Computed values

Q: What does DFT (LDA) give for a sheet of Ni5AlSe2 (I4/mmm) (3 layers)?
A: The work function φ is 4.7 eV.

Task: estimate the rev-vdW-DF2 result for the (001) surface of Ba2Pb (Pnma) (10.6 Å film).
Answer: work function φ 2.2 eV

Q: What does AM05 give for Co₄PdNi(110) surface (Amm2) (6.4 Å thick film)?
A: The work function φ is 4.4 eV.

Task: estimate the rev-vdW-DF2 result for Hf₂PdCu(110) surface (P4/mmm) (9.2 Å thick film).
Answer: work function φ 4.2 eV

Task: estimate the DFT (r2SCAN) result for the (110) surface of Ca5Pd4Ag (P4/mmm) (9.9 Å film).
Answer: work function φ 3.0 eV

Task: estimate the r2SCAN+SOC result for In₈GaBi₂(010) surface (Immm) (8.0 Å thick film).
Answer: work function φ 4.0 eV

Q: What does mBEEF give for a film, in (001) orientation, of HfCrP (approximately 8 Å thick, with Zr on the outermost Hf sites)?
A: The work function φ is 3.8 eV.

Q: What does DFT (PBEsol) give for IrNi₅(101̄0) surface (P6̄2m) (15.0 Å thick film)?
A: The work function φ is 4.8 eV.

Q: What does HSE12s give for CaYRhGa(010) surface (Amm2) (6.0 Å thick film)?
A: The work function φ is 3.4 eV.

Task: estimate the DFT (PBEsol) result for TiAl₁₂(001) surface (Im3̄) (11.4 Å thick film).
Answer: work function φ 4.2 eV

Q: What does DFT (PBEsol) give for a (100) film of Hf2Si (about 10 Å thick, with Zr for the outermost Hf)?
A: The work function φ is 2.9 eV.

Q: What does r2SCAN+SOC give for Y₂Cu₂GeSn(112̄0) surface (P3m1) (8.7 Å thick film) (remark: doubtful)?
A: The work function φ is 3.7 eV.

Task: estimate the hybrid DFT (HSE06) result for Co₅Al(101̄0) surface (P6̄2m) (14.9 Å thick film) (remark: doubtful: the cells may be in different spin or electronic states, so their differences needn't come from the stated change).
Answer: work function φ 4.4 eV

Q: What does DFT (r2SCAN) give for the (100) surface of YMn2B2 (I4/mmm) (6.9 Å film) (remark: doubtful)?
A: The work function φ is 3.8 eV.

Task: estimate the DFT (PBEsol) result for Ti₄InGeC₂(112̄0) surface (P6̄m2) (4.6 Å thick film).
Answer: work function φ 3.6 eV

Task: estimate the r2SCAN+D3(BJ) result for TiPdIn(101̄0) surface (P6₃/mmc) (16.0 Å thick film).
Answer: work function φ 4.8 eV

Task: estimate the DFT (r2SCAN) result for the (11-20) surface of MgIr2Zn6 (R-3m) (7.3 Å film).
Answer: work function φ 4.2 eV

Q: What does DFT (PBEsol) give for Y₄ZnGa₃(100) surface (Imm2) (9.9 Å thick film)?
A: The work function φ is 3.2 eV.

Q: What does BEEF-vdW give for Pt₂AuSn₄(0001) surface (R3̄m) (9.2 Å thick film)?
A: The work function φ is 4.2 eV.

Q: What does SOGGA give for a film, in (100) orientation, of LaAu₂ZnAl (with a thickness of about 8 Å)?
A: The work function φ is 3.7 eV.

Task: estimate the DFT (PBEsol) result for monoclinic cerium niobate(010) surface (16.8 Å thick film).
Answer: work function φ 3.9 eV

Task: estimate the DFT (PBEsol) result for Sc₃GaO(110) surface (Cmcm) (12.7 Å thick film).
Answer: work function φ 3.1 eV

Task: estimate the DFT (LDA) result for the (110) surface of triclinic CuWO4 (P-1) (6.9 Å film) (remark: not the ground state; doubtful).
Answer: work function φ 6.7 eV

Q: What does DFT (LDA) give for a film, in (100) orientation, of Pt₄Ni₄Ga (around 8 Å in thickness, indices relative to the ordered structure's axes)?
A: The work function φ is 5.0 eV.